RPBE//r2SCAN+rVV10 predicts that the removal of one surface atom as InCl3(g) on (111) surface of cubic bixbyite In2O3, initially clean, following adsorption of 10.1 HCl nm⁻² (1.78 nm^2 surface supercell) (remark: not checked against measurements; a rebuilt layer, which a real surface needn't reach; an upper bound) has a removal energy (at the easiest site found, with any ligands taken from the surface) of 0.20 eV.
r2SCAN+rVV10 predicts that the band of the symmetric N-C stretch of CH3 bonded to N (one mode per cell) at the reacting site before the step NMe2* + H* → HNMe2 (earlier: HNMe2 dissociates at a bond to H) on adsorbate-free Ru(0001) (supercell cross-section 1.0 nm²) (remark: such values missed their lab check in r2SCAN+rVV10) has a harmonic wavenumber of 926 cm-1 and a harmonic wavenumber with D in place of H of 806 cm-1.
r²SCAN gives an O vacancy near the interface of SiO2 on both polar faces of 4H-SiC (0.4 Å into the amorphous SiO2 from interface 2, the C face, (000-1), of 4H-SiC against SiO2, total charge 0, reaction: Si-C + H2O → Si-OH + H-C) (remark: one path at one site in one model; the top is that of the reactants' approach, before the bond breaks; not checked against measurements) an energy of the transition state relative to the neutral site alone and H2O in the gas of 1.19 eV.
r2SCAN+rVV10 predicts that monoclinic (P21/c) Hf0.5Zr0.5O2 with Al on 6.25% of the cation sites and Cl on 3.12% of the anion sites (stress-free, one quasi-random Hf15Zr15Al2O62Cl2 cell) has a mean static permittivity (at fixed strain) of 18.6, a lowest principal static permittivity (at fixed strain) of 15.9, a middle principal static permittivity (at fixed strain) of 19.1 and a highest principal static permittivity (at fixed strain) of 20.8.
GGA-PBEsol gives Ba-substituted rocksalt SrO (1 Ba_Sr per 16-f.u. cell) (stress-free, space group Im-3m, pseudocubic axes a ≤ b ≤ c) (remark: the same calculation in r2SCAN+rVV10 missed its lab check) a soft-mode frequency along a of 181 cm-1, a soft-mode frequency along b of 181 cm-1, a soft-mode frequency along c of 181 cm-1, a soft-mode share of the ionic permittivity along a of 0.41, a soft-mode share of the ionic permittivity along b of 0.41 and a soft-mode share of the ionic permittivity along c of 0.41.
PBEsol + non-self-consistent spin-orbit coupling on rescaled r2SCAN geometries gives a freestanding 1.03 nm (0001) film of Al3Pd2 (P-3m1) (10 atomic layers thick, terminated on each side by Al 1.02 Å above the next Pd plane before relaxation, current in the [1-100] direction at 300 K) (remark: not checked against measurements) a ballistic conductance per width (Fermi level shifted by -0.2 eV) of 7.98 G₀/nm, a ballistic conductance per width (Fermi level shifted by -0.1 eV) of 7.01 G₀/nm, a ballistic conductance per width (Fermi level shifted by +0.1 eV) of 7.01 G₀/nm and a ballistic conductance per width (Fermi level shifted by +0.2 eV) of 7.02 G₀/nm.
optB86b-vdW on r2SCAN geometries predicts that Co on N's site in TaN (P-62m) (rich limits set by the pure elements or spontaneous vacancies, ignoring other compounds) (remark: not checked against measurements; may not be converged with the cell's size) has a solution energy (Ta-rich, Co from bulk Co) of 3.61 eV and a solution energy (N-rich, Co from bulk Co) of 6.29 eV.
r²SCAN predicts that cubic BN (F-43m) with Ge/(Ge+N) = 1.56% (1.3×10²¹ cm⁻³) (neutral impurities periodically arranged on sites of 3m symmetry, undoped crystal's r2SCAN cell dimensions, no spin-orbit interaction) (remark: not checked against measurements; another form is close in energy, and other methods may prefer it) has a magnetic moment per dopant of 1 μB, a magnetic moment on Ge of 0.29 μB and a magnetic moment on Ge's neighbors of 0.28 μB.
rev-vdW-DF2 gives Al(N(CH3)2)3 adsorbed on Al/Sc-terminated Al3Sc(111) precovered with 5.4 I per nm² (2.03 nm² cell) (remark: the surface itself rearranges) a net Bader charge on the adsorbate of -0.24 e, a work function change on adsorption of -0.38 eV and a highest harmonic wavenumber of the adsorbate of 3031 cm-1.
r²SCAN predicts that near-interface O interstitial in SiO2/Si(111) (0.6 Å into the Si from interface 1, bonded to 2 Si when charged 0 and to 2 Si when charged -2, Fermi level set to the Si valence-band maximum, relative to O2 molecules) (remark: one site in one model; its depth differs with its charge; not checked against measurements) has a formation energy (charge -2) of 0.27 eV.
r2SCAN+rVV10 predicts that the band of the rock of CH3 bonded to N (the 2nd highest in wavenumber of 3 such; 3 modes per cell) at the reacting site after the step B-O-H* + Hf(NMe2)4 → B-O-Hf(NMe2)3* + HNMe2 (earlier: BCl3 binds at O-H and loses Cl as HCl, then H2O replaces the grafted group's Cl with OH, releasing HCl (twice)) on α-cristobalite SiO2(101) with 4.9 single silanols per nm² (1.6 nm² cell) (remark: such values missed their lab check in r2SCAN+rVV10; the product may have lower forms) has a harmonic wavenumber (intensity-weighted mean) of 1151 cm-1 and a harmonic wavenumber with D in place of H of 926 cm-1.
RPBE ΔSCF on r2SCAN+rVV10 geometries predicts that a surface Co atom (bonded to 9 Co, and to B and Cl of the adsorbate; 0.1 Å above the adsorbate-free surface's top heavy atom; one of 3 alike) beside intact adsorbed BCl3 on adsorbate-free Co(0001) (adsorbed at an areal density of 1.19/nm²) (remark: its lab check passed, but had no case like this; its calibration, in a metal, may not carry over; at best metastable, as a reacted form is lower; about the mean of a spin-split line) has a core-level Co 2p3/2 binding energy (from the Fermi level, calibrated to one measured line) of 778.19 eV.